[r²SCAN ΔSCF] amorphous 3:1:2 indium-gallium-zinc oxide, metal atom (of those within 4 Å) whose 1s level changes most at interstitial H (charge +1) (remark: not checked against measurements; a learned potential made the glass; some sites include a lasting rearrangement of the glass): 1-sigma scatter of the Zn 2p core-electron binding energy shift (ΔCEBE) across 11 sites where the atom concerned is zinc = 0.34 eV
[r²SCAN ΔSCF] In-Zn-O in the amorphous phase (In:Zn at. ratio 2:1), metal atom (of those within 4 Å) whose 1s level changes most at interstitial H (charge +1) (remark: not checked against measurements; a learned potential made the glass; some sites aren't minima in HSE06; some sites include a lasting rearrangement of the glass): 1-sigma scatter of the Zn 2p core-electron binding energy shift (ΔCEBE) across 14 sites where the atom concerned is zinc = 0.22 eV